Simulation summary

r²SCAN+rVV10 predicts that the La2O2Se(0001)/BaZrO3(100) interface has a work of interfacial separation of 1.28 J m-2, a shortest nearest-neighbor distance across the interface of 2.05 Å and an interface dipole potential of -0.03 eV. r²SCAN+rVV10 predicts that the AuSn4(001)/InBi(001) interface has a work of interfacial separation of 0.50 J m-2, a shortest nearest-neighbor distance across the interface of 2.95 Å and a Φ(AuSn4) − Φ(InBi) of -0.14 eV. r²SCAN+rVV10 with HSE06 band edges predicts that F-43m CuCl(100) on P-421m BaSe3(001) has a valence band step from BaSe3 to CuCl of 0.35 eV and a conduction band step from BaSe3 to CuCl of 0.86 eV. a dielectric-dependent hybrid with spin–orbit coupling gives the BaxCa1−xSnO3 (x = 0.5)/PbTiO3 interface (substrate: Ba0.5Ca0.5SnO3(001)) (remark: this method failed a lab check: barrier for electrons) a conduction band step from Ba0.5Ca0.5SnO3 to PbTiO3 of 0.098 eV.